| Compound | Symmetry | Theory | ΔH_f [eV per atom] |
|---|---|---|---|
| hafnium niobium selenide HfNb₃Se₂ | Cm, no. 8 | r²SCAN+rVV10 | -0.74 |
| La2HfO5 | Pnma | r2SCAN meta-GGA | -3.77 |
| Y2Ni2S | R-3m | GGA-PBEsol | -1.08 |
| Ta-Fe-Ru compound Ta₃Fe₂Ru₂ | I4/mmm, no. 139 | r2SCAN meta-GGA | -0.24 |
| gold aluminum iodide AuAlI₄ | I4̄, no. 82 | HSE06 hybrid DFT | -0.57 |
| La₃AsSe₃ | R3c, no. 161 | r²SCAN+rVV10 | -2.23 |
| NiPdP4 | P-1 | r²SCAN+D4 | -0.46 |
| cobalt niobium telluride Co₆NbTe₃ | P2₁/m, no. 11 | r2SCAN meta-GGA | 0.06 |
| Ni-Pt-Cu compound NiPt₄Cu | P3m1, no. 156 | r2SCAN meta-GGA | -0.11 |
| CaMg₃Cd₄Ge₈N₁₆ | P1, no. 1 | HSE06+D3 | -0.41 |
| barium gold antimonide BaAu₂Sb₂ | P2₁/m, no. 11 | r²SCAN+rVV10 | -0.67 |
| Ca₂TeSe | P6̄m2, no. 187 | r²SCAN+rVV10 | -2.05 |
| K2Ag2PdTe3 | P-4m2 | r2SCAN meta-GGA | -0.54 |
| Li₃InSiSe₅ | Pna2₁, no. 33 | r²SCAN+rVV10 | -1.01 |
| Ba-Mg-Pd compound BaMgPd | P4/nmm, no. 129 | GGA-PBEsol | -0.47 |
| Al₂SbAs | I4̄2d, no. 122 | r²SCAN+rVV10 | -0.40 |